Simulation summary

crystal, system, method, remark, log10 of the desorption rate constant in s⁻¹ at 200 °C, log10 of the desorption rate constant in s⁻¹ at 300 °C, log10 of the desorption rate constant in s⁻¹ at 400 °C
CH3 on a ScSi(010) surface terminated by both Sc and Si atoms (indexed with c < a < b), -, detailed balance with unit sticking on optB88-vdW//rev-vdW-DF2, the same calculation in rev-vdW-DF2 missed its lab check on binding energies; the program warned about an electronic state, -8.2, -4.0, -1.1
BH3 on the (321) surface of molybdenum, -, detailed balance with unit sticking on rev-vdW-DF2, this method missed its lab check on binding energies, -14.2, -8.9, -5.1
C6H6 adsorbed on Ir(111), -, detailed balance with unit sticking on optB88-vdW//rev-vdW-DF2, the same calculation in rev-vdW-DF2 missed its lab check on binding energies, -3.4, 0.3, 2.9
Ru(chd)(CO)3 adsorbed on Ru(0001), "chd: 1,3-cyclohexadiene", detailed balance with unit sticking on optB88-vdW//rev-vdW-DF2, the same calculation in rev-vdW-DF2 missed its lab check on binding energies, -16.0, -9.6, -5.2
cyclo[CH2CH2CH2CHCH] adsorbed on Rh(211), -, detailed balance with unit sticking on r2SCAN+rVV10//rev-vdW-DF2, the same calculation in rev-vdW-DF2 missed its lab check on binding energies; the slab's lower magnetic state isn't used, -5.6, -1.7, 1.1
cyclic CH2CH2CH2CH2CH2CH2 adsorbed on the Si-terminated (10-11) surface of hexagonal MoSi2, -, detailed balance with unit sticking on rev-vdW-DF2, this method missed its lab check on binding energies, 10.6, 11.3, 11.8
surface-bound Al(C2H5)2I on aluminum-terminated Al3Ti(110), -, detailed balance with unit sticking on rev-vdW-DF2, "this method missed its lab check on binding energies; some starts fell apart, so it may be short-lived", 3.9, 6.3, 8.0
surface-bound HN(CH3)2 on aluminum-terminated RuAl(100), -, detailed balance with unit sticking on rev-vdW-DF2, this method missed its lab check on binding energies, 5.8, 7.7, 9.0
AlH(CH3)2 adsorbed on Al/Rh-terminated RhAl(110), -, detailed balance with unit sticking on optB88-vdW//rev-vdW-DF2, the same calculation in rev-vdW-DF2 missed its lab check on binding energies; a bond is so stretched that an adsorbate may be little more than its pieces, -7.6, -3.4, -0.5
"Si3H8–NiSi(010) adsorption system (nickel/silicon surface termination, Miller indices in the b < a < c setting)", -, detailed balance with unit sticking on r2SCAN+rVV10//rev-vdW-DF2, "the same calculation in rev-vdW-DF2 missed its lab check on binding energies; an adsorbate has partly split; some starts fell apart, so it may be short-lived", -1.2, 2.2, 4.6
CpH on the Co/Si-terminated CoSi2(110) surface, -, detailed balance with unit sticking on optB88-vdW//rev-vdW-DF2, the same calculation in rev-vdW-DF2 missed its lab check on binding energies, 3.2, 5.8, 7.7
atomic I adsorbed on Al-terminated θ-CuAl2(001), -, detailed balance with unit sticking on optB88-vdW//rev-vdW-DF2, the same calculation in rev-vdW-DF2 missed its lab check on binding energies, -15.9, -10.7, -7.1
CHCOH on the (0001) surface of cobalt, -, detailed balance with unit sticking on r2SCAN+rVV10//rev-vdW-DF2, the same calculation in rev-vdW-DF2 missed its lab check on binding energies, -18.4, -12.1, -7.7
TiCl4 on the Si-terminated C49-TiSi2(021) surface (a < c < b), -, detailed balance with unit sticking on rev-vdW-DF2, this method missed its lab check on binding energies, 11.6, 12.2, 12.6
Al(dmap)(CH3)2 adsorbed on Cu(111), dmap: 1-dimethylamino-2-propoxide, detailed balance with unit sticking on optB88-vdW//rev-vdW-DF2, the same calculation in rev-vdW-DF2 missed its lab check on binding energies, 6.4, 8.3, 9.7
surface-bound CH3OH on aluminum-terminated Al3Ta(110), -, detailed balance with unit sticking on r2SCAN+rVV10//rev-vdW-DF2, the same calculation in rev-vdW-DF2 missed its lab check on binding energies, 8.0, 9.3, 10.2